At the r2SCAN level, an N vacancy near the interface of SiO2 on the polar faces of GaN (1.3 Å into the GaN from interface 1, the Ga face, (0001), of GaN against SiO2, at a site bonded to 4 Ga) (remark: one site in one model; one charge is only metastable; the defect moves or rebonds away from this site; includes a wider rearrangement of the stack; the same calculation in HSE06 missed its lab check) shows a transition level above valence band of GaN (0/-1) of 2.47 eV, a transition level above valence band of GaN (-1/-2) of 3.70 eV and a transition level above valence band of GaN (-1/-3) of 3.63 eV. According to r2SCAN, a Ga vacancy near the interface of Al2O3 on GaN(0001) (in GaN, 1.6 Å from interface 2 (GaN (000-1), N face, against Al2O3), 4 N neighbours) (remark: one site in one model; one charge is only metastable; the defect moves or rebonds away from this site; not converged with the cell's size; the same calculation in HSE06 missed its lab check) has a transition level above valence band of GaN (+4/+3) of -0.15 eV.